## Y–Gd co-doped polar o-phase Hf₀.₅Zr₀.₅O₂ (Pca2_1) with Y on 6.25% and Gd on 6.25% of cation sites, compensated by vacancies on 3.12% of O sites, cell and ions relaxed to zero stress, single Hf₁₄Zr₁₄Y₂Gd₂O₆₂ SQS cell
r²SCAN+rVV10 results
effective number of nearest neighbors of Gd: 6.8
average bond length l_av of Gd: 2.316 Å
effective number of nearest neighbors of O: 3.3
average bond length l_av of O: 2.145 Å